{"formula": "GeSiN2O(001) surface", "sg": "P21, no. 4", "case": "19.3 Å thick film", "xc": "HSE06@PBE", "CBM depth below vacuum [eV]": 3.2}
{"formula": "orthorhombic CaSnO3(001) surface", "case": "8.4 Å thick film", "xc": "LDA", "CBM depth below vacuum [eV]": 5.0}
{"formula": "cubic ZnTe(110) surface", "case": "8.5 Å thick film", "xc": "HSE06", "CBM depth below vacuum [eV]": 2.8, "expt.": "ZnTe (cubic, F-43m): electron affinity 3.5 eV"}
{"formula": "InGa4P3As2(010) surface", "sg": "Cm, no. 8", "case": "5.9 Å thick film", "xc": "r²SCAN", "CBM depth below vacuum [eV]": 4.8}
{"formula": "ZrTiO4", "sg": "Pmn21", "case": "(100) surface, 7.8 Å film", "xc": "r²SCAN", "CBM depth below vacuum [eV]": 3.3}
{"formula": "ordered In0.8Ga0.2Sb(100) surface", "sg": "Imm2, no. 44", "case": "9.1 Å thick film", "xc": "PBEsol", "CBM depth below vacuum [eV]": 3.9}
{"formula": "LaTaN2O", "sg": "Fmmm", "case": "(110) surface, 5.6 Å film", "xc": "WC", "CBM depth below vacuum [eV]": 1.9}
{"formula": "gamma-GaSe", "sg": "R3m, no. 160", "case": "sheet, 2L", "xc": "revPBE+D3(BJ)", "CBM depth below vacuum [eV]": 3.8, "expt.": "GaSe (phase not stated): electron affinity 3.35 eV"}
{"formula": "ScCu2InO4(010) surface", "sg": "C2/m, no. 12", "case": "4.8 Å thick film", "xc": "HSE06", "CBM depth below vacuum [eV]": 3.1}
{"formula": "MgS2", "sg": "R-3m", "case": "(11-20) surface, 15.9 Å film", "xc": "r²SCAN", "CBM depth below vacuum [eV]": 3.9}
{"formula": "argutite (GeO2)", "case": "(100) surface, 9.0 Å thick film", "xc": "PBE", "CBM depth below vacuum [eV]": 6.5}
{"formula": "PbSnSe2(100) surface", "sg": "P4/nmm, no. 129", "case": "4.3 Å thick film", "xc": "PBEsol", "CBM depth below vacuum [eV]": 3.4}
{"formula": "chalcopyrite CdGeAs2(110) surface", "sg": "I-42d, no. 122", "case": "4.2 Å thick film", "xc": "HSEsol", "CBM depth below vacuum [eV]": 4.3}
{"formula": "hexagonal perovskite CsMgCl3(11-20) surface", "case": "11.2 Å thick film", "xc": "PBEsol", "CBM depth below vacuum [eV]": 1.6}
{"formula": "In2AlPSb2(010) surface", "sg": "Cm, no. 8", "case": "4.4 Å thick film", "xc": "PBE+D3(BJ)", "CBM depth below vacuum [eV]": 3.6}
{"formula": "NaNO2(100) surface", "sg": "Imm2, no. 44", "case": "5.3 Å thick film", "xc": "LAK", "CBM depth below vacuum [eV]": 2.9}
{"formula": "lonsdaleite Si(11-20) surface", "case": "H-capped slab of thickness 9.5 Å", "xc": "HSE06", "CBM depth below vacuum [eV]": 3.2}
{"formula": "GeP", "sg": "C2/m", "case": "sheet, 2 layers", "xc": "PBE+D3(BJ)", "CBM depth below vacuum [eV]": 4.2}
{"formula": "wurtzite AlP", "sg": "P63mc", "case": "(10-10) surface, 6.7 Å film", "xc": "r²SCAN", "CBM depth below vacuum [eV]": 3.8}
{"formula": "ScAlO3", "sg": "R-3", "case": "(11-20) surface, 5.0 Å film", "xc": "LDA", "CBM depth below vacuum [eV]": 2.9}
{"formula": "In4NP2As", "sg": "R3m", "case": "(11-20) surface, 6.1 Å film", "xc": "LDA", "CBM depth below vacuum [eV]": 4.6}
{"formula": "iridarsenite (IrAs2)", "case": "(010) surface, 12.2 Å thick film", "xc": "r²SCAN", "CBM depth below vacuum [eV]": 5.0}
{"formula": "PbZnPF(100) surface", "sg": "P4/nmm, no. 129", "case": "4.0 Å thick film", "xc": "HSE06@PBE", "CBM depth below vacuum [eV]": 2.7}
{"formula": "ordered Mg0.5Zn0.5Se(11-20) surface", "sg": "P3m1, no. 156", "case": "6.2 Å thick film", "xc": "PBE+D3(BJ)", "CBM depth below vacuum [eV]": 3.5}